Calculated properties

## dissociation of adsorbed TiCl4 into adsorbed TiCl3 and Cl on the Si-terminated C54-TiSi2(111) surface precovered with 8.8 CH3/nm², supercell area of 1.36 nm²
optB88-vdW//rev-vdW-DF2 results
remark: the same calculation in rev-vdW-DF2 missed its lab check on clean surfaces' barriers; the surface itself rearranges; may include a further rebuilding of the surface; it binds differently on the clean surface
transition-state destabilisation relative to the clean surface, both energies referenced to the gas (positive = less stable): 1.55 eV

## conversion of surface-bound N2O to surface-bound N2 and one O adatom on Ru(0001) with acac preadsorbed at an areal density of 2.5 nm⁻², 1.59 nm² cell, acac: acetylacetonate
RPBE//rev-vdW-DF2 results
remark: the clean surface's value is doubtful; the clean surface's cell may differ in width
transition-state destabilisation relative to the clean surface, both energies referenced to the gas (positive = less stable): 0.11 eV

## the reaction HCOOH* → HCO* + OH* on Mo(110) precovered with 1.7 (CH3)3CN per nm², 1.75 nm² cell
r²SCAN+rVV10//rev-vdW-DF2 results
remark: the same calculation in rev-vdW-DF2 missed its lab check on clean surfaces' barriers; the clean surface's cell may differ in width
transition-state destabilisation relative to the clean surface, both energies referenced to the gas (positive = less stable): -0.06 eV

## reaction Rh(EtCp)(cod)* → Rh(cyclo[CH2CH2CHCHCH2CHCHCH])(EtCp)* + H* on Rh(111) precovered with 7.6 O per nm², 1.57 nm² cell, cod: 1,5-cyclooctadiene
RPBE//rev-vdW-DF2 results
remark: the layer has a lower arrangement that the search missed; the layer rearranges into a higher form than its reference, and a lower one may exist; the search may have missed a lower arrangement of the layer; it binds differently on the clean surface
transition-state destabilisation relative to the clean surface, both energies referenced to the gas (positive = less stable): 0.57 eV